DFT results

1. K$_2$Na$_2$WO$_5$ in C2/m, monoclinic: r2SCAN+rVV10 heat of formation -2.17 eV per atom
2. AgNi$_3$O$_4$ in Cmmm, orthorhombic: r2SCAN+U highest magnetic moment on any atom 1.68 μB, magnetization 0.00 T, spin polarization ratio at the Fermi energy (absolute value) 0.0 %, energy gain of the FM state over the most stable alternative spin configuration -60 meV per magnetic atom
3. Sc3MnCo4 in Im-3m: DFT-r2SCAN calculated E$_g$ 0.00 eV
4. MnRhIr in P4/mmm: DFT-r2SCAN mass per unit volume 14.18 g/cc, decomposition energy (negative if stable) 17 meV per atom, energy of cohesion 5.57 eV per atom, total DOS at the Fermi energy 0.79 per eV per atom
5. Zr$_6$NiGa$_2$ in P-62m, hexagonal: DFT-r2SCAN highest magnetic moment on any atom 0.05 μB, magnetization 0.05 T, spin polarization ratio at the Fermi energy (absolute value) 19 %, energy gain of the FM state over the most stable alternative spin configuration 0.0 meV per magnetic atom
6. Y$_2$MgFeO$_6$ in P2$_1$/c, monoclinic: DFT-PBE calculated E$_g$ 0.00 eV
7. CrSCl in F-43m, cubic: r2SCAN+rVV10 mass per unit volume 3.31 g/cc, energy of cohesion 3.99 eV per atom
8. LuBe$_2$F$_7$ in Cmmm, orthorhombic: DFT-PBE magnetic moment per atom 0.00 Bohr magnetons per atom
9. GdWO$_4$Br in C2/m, monoclinic: r2SCAN+rVV10 mass per unit volume 6.33 g/cc, decomposition energy (negative if stable) 0 meV per atom, energy of cohesion 6.38 eV per atom
10. Na$_2$Nb$_3$B$_{10}$ in P6/mmm, hexagonal: DFT-PBE magnetic moment per atom 0.00 Bohr magnetons per atom
11. AgAuF$_8$ in C2/m, monoclinic: DFT-PBE volume 16.1 Å³/atom
12. HfZr$_2$Se$_4$S$_2$ in C2/m, monoclinic: r2SCAN+rVV10 magnetic moment per atom 0.00 Bohr magnetons per atom